Calculations on an O atom (bonded to 1 In, 2 Ga and 1 Zn at 1.90 to 2.37 Å) in low-density amorphous InGaZnO4 (5.24 g/cm³) (no defects, quench #1) with LAK on r²SCAN geometries (remark: such values missed their lab check; a learned potential made the glass) yield a quadrupole coupling C_Q of ¹⁷O of 3.51 MHz.